DFT results

LAK on r²SCAN geometries run on amorphous InGaZnO4 (cooled at 270 K/ps), Ga atom (bonded to 4 O; 3.79 Å from the defect) at an O vacancy holding one H (charge -1; as H on metal; the missing O was bonded to 2 In, 1 Ga and 1 Zn; nearest metals In at 1.9 Å, Ga at 1.9 Å, Zn at 2.0 Å, In at 2.7 Å and Ga at 3.6 Å) (remark: such values missed their lab check; a learned potential made the glass; it may ionize in a larger cell; metals trap two of the electrons, and in HSE06 such forms are almost never as stable as charge +1) finished: ⁷¹Ga quadrupolar coupling constant C_Q = -16.0 MHz